First-principles data

Calculations on Co6Ga4Sn3Ge (space group C2) with PET-OMat-S (machine-learned potential) yield a bulk modulus of 121 GPa.
With SevenNet-l3i5 (machine-learned potential), we obtain for Sr3Lu4O9 (space group R32) a bulk modulus of 116 GPa.